First-principles data

* ZrTiSi2O8 (space group P1): PBEsol excess enthalpy over a mechanical mixture of C2 TiSiO4 and C2 ZrSiO4 4.174 meV/atom